{"formula": "cubic Mg2Sn", "case": "(111)-oriented surface, film 11.8 angstroms in thickness", "xc": "DFT (PBE)", "remark": "doubtful: the gap is so narrow that the bands may be crossed or inverted", "calculated VBM–CBM gap [eV]": 0.1, "experiment": "bulk Mg2Sn (antifluorite, Fm-3m): band gap 0.21 eV (298 K)"}
{"formula": "CoB", "sg": "#62", "case": "(001)-oriented surface, film 3.9 angstroms in thickness", "xc": "r2SCAN meta-GGA", "remark": "doubtful", "density of states at the Fermi energy [states/eV per atom]": 0.845}
{"formula": "Ti7C3N4", "sg": "#160", "xc": "MACE-MPA-0 (machine-learned potential)", "Hill shear modulus [GPa]": 192.8, "polycrystalline Young's modulus (Hill) [GPa]": 468.6, "c11 [GPa]": 524.0, "c12 [GPa]": 140.7, "c13 [GPa]": 158.8, "c33 [GPa]": 503.2}
{"formula": "TaSnSe4", "sg": "#164", "case": "neutral Sn on the Se site (SnSe) (next to 3 Ta), 24-atom cell, μi = μi(pure element)", "xc": "PBE+D3(BJ)", "defect formation enthalpy ΔHf [eV]": 2.0}
{"formula": "InGaScAlO6", "sg": "#8", "xc": "DFT (PBE)", "atomic volume [Å³ per atom]": 12}
{"formula": "rock salt GdS", "case": "(110)-oriented surface, film 9.8 angstroms in thickness", "xc": "SevenNet-l3i5 (machine-learned potential)", "remark": "not the ground state", "specific surface energy [J/m2]": 1.0}
{"formula": "monoclinic Ni3Se4", "case": "(001)-oriented surface, film 5.3 angstroms in thickness", "xc": "DFT (PBEsol)", "WF [eV]": 5.2}
{"formula": "C14 YOs2", "case": "(10-10)-oriented surface, film 4.5 angstroms in thickness", "xc": "r2SCAN meta-GGA", "average nearest-neighbor distance [Å]": 2.652, "z_max − z_min of the slab's atomic positions [Å]": 3.308, "shortest interatomic distance d_min [Å]": 2.320}
{"formula": "Al3PSb2", "sg": "Cm", "xc": "r2SCAN meta-GGA", "formation energy per atom [eV/atom]": -0.4}
{"formula": "CoAl5", "sg": "P2/m", "case": "(001) surface, 19.4 Å film", "xc": "DFT (PBEsol)", "WF [eV]": 4.1}
{"formula": "Cr2ReMoO12", "sg": "Pm", "xc": "DFT (PBE)", "remark": "doubtful", "density of electronic states g(E) within roughly 0.4 eV on either side of the Fermi level [states/eV per atom]": 0.151}
{"formula": "Pb2Sn4S3Se3", "sg": "#6", "case": "neutral Se vacancy (VSe) (site 3 of 3), 24-atom cell, μi = μi(pure element)", "xc": "AM05", "remark": "doubtful: it includes the strain energy of another functional's geometry", "defect formation enthalpy ΔHf [eV]": 2.2}
{"formula": "Hf2ZrCN2", "sg": "#44", "case": "neutral Hf vacancy (VHf) (site 1 of 2), 30-atom supercell", "xc": "r2SCAN meta-GGA", "density of electronic states g(E) within roughly 0.4 eV on either side of the Fermi level [states/eV per atom]": 0.203}
{"formula": "VNbCN", "sg": "P3m1", "case": "(11-20) surface, 4.3 Å film", "xc": "DFT (PBE)", "WF [eV]": 3.6}
{"formula": "Zr2InN3", "sg": "Immm", "xc": "DFT (PBEsol)", "density of electronic states g(E) within roughly 0.4 eV on either side of the Fermi level [states/eV per atom]": 0.330}
{"formula": "ScGe2SbSe5", "sg": "P3m1", "xc": "rev-vdW-DF2", "unit cell dimension a [Å]": 3.961, "unit-cell edge length c [Å]": 15.98}
{"formula": "InGa5Te6", "sg": "#8", "xc": "PBE+D3(BJ)", "atomic volume [Å³ per atom]": 31}
{"formula": "HfZrSe3Te", "sg": "P21/m", "case": "sheet, 1 layer", "xc": "PBE+D3(BJ)", "remark": "doubtful", "density of electronic states g(E) within roughly 0.2 eV on either side of the Fermi level [states/eV per atom]": 0.124}
{"formula": "K3ClI2", "sg": "#164", "case": "substitutional S impurity at the I site (SI), substituted fraction x = 1/8", "xc": "r2SCAN+D3(BJ)", "substitution energy [eV]": 2.8}
{"formula": "Fe3Co2", "sg": "R-3m", "xc": "SevenNet-0 (machine-learned potential)", "formation energy per atom [eV/atom]": -0.1}
{"formula": "brownmillerite Ba2In2O5", "case": "neutral In vacancy (VIn) (6-fold site), 36-atom supercell", "xc": "DFT-LDA", "remark": "doubtful: the moment doesn't fit the electron count, so bands are partly filled on this k-mesh", "net magnetic moment of the simulation cell (spin only) [Bohr magnetons]": 2.667, "max. atomic spin moment ms [Bohr magnetons]": 0.339}
{"formula": "Ca4InAuN2", "sg": "#38", "xc": "PET-OMAD-S (machine-learned potential)", "atomic volume [Å³ per atom]": 20}
{"formula": "AlB2P3", "sg": "#156", "case": "(11-20)-oriented surface, film 6.8 angstroms in thickness", "xc": "DFT (PBE)", "specific surface energy [J/m2]": 0.9}
{"formula": "MgCuSn", "sg": "F-43m", "case": "neutral Cu vacancy, 24-atom cell, from the pure elements", "xc": "DFT (PBE)", "remark": "doubtful", "defect formation enthalpy ΔHf [eV]": 0.7}